Calculated properties

compound & symmetry & system & method & average DOS within approximately ±0.2 eV of the Fermi level [states/eV per atom] \\
\hline
ScRu₂Ga₂ intermetallic & No. 127 & (1 0 0) facet, t_film = 14.1 Å & HSE06 & 0.275 \\
strontium indium oxide (Sr₃InO) & No. 194 & (101̄0) facet, t_film = 12.6 Å & mBEEF & 0.725 \\
Pd₂AuZn₆ intermetallic & No. 189 & (101̄0) facet, t_film = 19.1 Å & r2SCAN & 0.327 \\
BaAg₂In₂ intermetallic & No. 129 & (1 0 0) facet, t_film = 7.2 Å & PBEsol & 0.735 \\